TiPtS2Se2 (Cm) was studied in rev-vdW-DF2, where its B0 equals 40 GPa.